Mg$_6$CoO$_8$ in Fm$\bar{3}$m, cubic by r²SCAN+U => formation energy -2.65 eV/atom